Computed values

* Hf3Te2 (I4/mmm), point defect Se(Te), 1 in 10: BEEF-vdW density of states within about 0.4 eV of the Fermi level 0.613 states/eV per atom
* FeRhCo2 (I-4m2): PET-OMat-S (machine-learned potential) energy of formation 0.0 eV per atom
* Sc2CoPt3Si4 (P-4m2): HISS density of states within about 0.4 eV of the Fermi level 0.296 states/eV per atom
* ordered SrNi2Ge0.5Si0.5 (P-3m1), neutral point defect Si(Ni) (next to 3 Ge and 3 Ni), 32-atom cell: r2SCAN meta-GGA density of states within about 0.4 eV of the Fermi level 0.540 states/eV per atom
* Ag2In4BiSbTe4 (C222): PET-OMat-S (machine-learned potential) volume 36 Å³ per atom
* Ru3CoRh2Al6 (Cmmm): DFT (PBEsol) (remark: doubtful: it relaxed to a cell whose proportions differ from the given one's by over 8%) bulk modulus 211 GPa
* ordered Zr0.75Ti0.25N (I4/mmm), neutral point defect v(Zr) (site 1 of 2), 32-atom cell, from the pure elements: PET-OMat-S (machine-learned potential) defect formation energy 3.3 eV
* Au5In (P2/m): r2SCAN+D3(BJ)+SOC (remark: doubtful: it includes the strain energy of another functional's geometry) energy of formation -0.1 eV per atom